Computed values

Compound & Space group & Functional & Result \\
\hline
monoclinic Ca2Sn3O8 & No. 12 & HSE06 & theoretical Eg^dir 4.60 eV; theoretical Eg (with SOC) 4.33 eV \\
CdBeS2 & Pna21 & HSE06 & theoretical Eg^dir 3.60 eV; theoretical Eg (with SOC) 3.58 eV \\
orthorhombic In2AlN3 & No. 36 & HSE06 & theoretical Eg^dir 2.10 eV; theoretical Eg (with SOC) 2.10 eV \\
pyrochlore-type La2Zr2O7 & - & HSE06 & theoretical Eg^dir 5.60 eV; theoretical Eg (with SOC) 5.58 eV \\
triclinic ZnH8C6O4 & No. 2 & r2SCAN+rVV10 & theoretical Eg^dir 5.58 eV \\